First-principles data

Compound; Case; Theory; Transition-state interatomic distance of the B–Sb bond made in the reaction [Å]; Transition-state interatomic distance of the H–Si bond made in the reaction [Å]; R(B-H) in the transition-state geometry, bond broken [Å]; Lower bound on the imaginary frequency of the transition state [1/cm]
adsorbate-free Si(001)-(2×1); "reaction BH3(g) → BH2* + H* (dissociative adsorption; BH2 goes to the Sb atom and H to the Si atom) at the two atoms of one dimer (bare Si and bare Sb), 2.36 nm² cell"; r²SCAN+rVV10; 2.40; 1.56; 1.54; 442